Calculated properties

| compound | space group | method | formation energy [eV atom⁻¹] |
|---|---|---|---|
| NaCuBi2O2S2 | P-4m2, tetragonal | rev-vdW-DF2 | -0.92 |